Calculated properties

r2SCAN on r2SCAN+rVV10 geometries predicts that a surface O atom (bonded to H and 2 Hf, and to Ta of the adsorbate; donating an H bond to O; 0.5 Å below the adsorbate-free surface's top heavy atom) beside the adsorbed product of the step O-H* + Ta(NMe2)5 → O-Ta(NMe2)4* + HNMe2 on hydroxylated (001) face of monoclinic-phase HfO₂ bearing 7.6 bridging OH groups per square nanometer (areal coverage of 0.95 per square nanometer) (remark: the product may have lower forms) has an initial-state Bader charge of O (no core hole) of -1.35 e and a final-state partial charge on O from Bader analysis, including the charge of the core hole of -0.86 e.
r2SCAN gives the complex formed by a Hf-for-La substitution and a Hf-for-La substitution in hexagonal La₂O₃ (charge +2, on the O site with 4 La at 2.37 to 2.45 Å, atom: O with 2 Hf at 2.22 Å, 4 La at 2.66 to 3.25 Å and 3 O at 2.83 to 2.87 Å, 2.2 Å from the defect) a ground-state partial charge on oxygen from Bader analysis of -1.41 e and a Δq_Bader(O) relative to the pristine bulk of 0.03 e.
r2SCAN on r2SCAN+rVV10 geometries gives a surface O atom (bonded to H and Si, and to Hf of the adsorbate; donating an H bond to O; 2.8 Å below the adsorbate-free surface's top heavy atom; one of 2 alike) beside intact adsorbed HfCl4 on OSiMe3- and OH-terminated amorphous SiO₂ (2.1 and 2.1 per nm², respectively) (areal coverage of 0.69 per square nanometer) (remark: one small patch, and a learned potential made the glass; the surface is metastable, as it has a lower form) an initial-state Bader charge of O (no core hole) of -1.53 e and a final-state partial charge on O from Bader analysis, including the charge of the core hole of -0.94 e.
r2SCAN on r2SCAN+rVV10 geometries gives a surface O atom (bonded to 3 Zr, and to Zr of the adsorbate; 0.9 Å below the adsorbate-free surface's top heavy atom) beside the adsorbed product of the step O-H* + O-Zr(C5H5)(NMe2)2* → (O)2Zr(C5H5)(NMe2)* + HNMe2 (earlier: ZrCp(NMe2)3 binds at O-H and loses NMe2 as HNMe2) on hydroxylated monoclinic ZrO2(-111), with 4.5 bridging OH per nm² (coverage 0.75 per nm²) (remark: the product may have lower forms) an initial-state Bader charge of O (no core hole) of -1.36 e and a final-state partial charge on O from Bader analysis, including the charge of the core hole of -0.84 e.
r2SCAN gives the complex formed by an O monovacancy and a Si-for-Y substitution in bixbyite Y₂O₃ (charge state -3, at the Y site coordinated by 6 O at 2.25–2.33 Å) a Bader charge on a single O atom at 2.2 Å from the defect centre of -1.58 e, a Bader charge on a single Y atom at 2.9 Å from the defect centre of 2.12 e, an average net Bader charge of 2 yttrium atoms at a distance of 3.0 Å from the defect centre of 2.06 e, a Bader charge on a single O atom at 3.1 Å from the defect centre of -1.44 e, a Bader charge on a single O atom at 3.3 Å from the defect centre of -1.42 e and a Bader charge on a single O atom at 3.4 Å from the defect centre of -1.42 e.
r2SCAN predicts that the complex formed by an Y-for-Hf substitution and a Mg-for-Hf substitution in ordered Hf₀.₅Zr₀.₅O₂ (Pc) (defect with net charge -1 in the polar orthorhombic polymorph, (001) planes occupied alternately by hafnium and zirconium) has a Bader charge on a single O atom at 2.9 Å from the defect centre of -0.79 e, a Bader charge on a single Zr atom at 3.0 Å from the defect centre of 2.65 e, an average net Bader charge of 2 oxygen atoms at a distance of 3.1 Å from the defect centre of -1.36 e, a Bader charge on a single O atom at 3.7 Å from the defect centre of -1.33 e, a Bader charge on a single O atom at 3.8 Å from the defect centre of -1.38 e and an average net Bader charge of 2 oxygen atoms at a distance of 3.9 Å from the defect centre of -1.35 e.
r2SCAN on r2SCAN+rVV10 geometries gives a surface O atom (bonded to H and Si, and to Mo of the adsorbate; 0.1 Å below the adsorbate-free surface's top heavy atom; one of 2 alike) beside reacted MoO2Cl2 (split into Cl2MoO (on O) and O (on Si)) on OH-terminated Si(111) (one OH per surface Si atom) (areal coverage of 0.87 per square nanometer) (remark: an idealized termination; other products may be lower) an initial-state Bader charge of O (no core hole) of -1.45 e, a final-state partial charge on O from Bader analysis, including the charge of the core hole of -1.00 e and a full span of initial-state O 1s XPS shifts within the set of like atoms (highest − lowest) of 0.22 eV.
r2SCAN gives a Zn-for-Ti substitution in anatase TiO₂ (I4₁/amd) (charge state 0) (remark: metastable, as the same atoms form a lower defect) a Bader charge on a single O atom at 1.9 Å from the defect centre of -1.14 e, an average net Bader charge of 2 oxygen atoms at a distance of 2.0 Å from the defect centre of -1.15 e, a Bader charge on a single O atom at 2.1 Å from the defect centre of -1.14 e, a Bader charge on a single O atom at 2.2 Å from the defect centre of -1.14 e, a Bader charge on a single O atom at 2.6 Å from the defect centre of -0.64 e and an average net Bader charge of 3 titanium atoms at a distance of 3.0 Å from the defect centre of 2.34 e.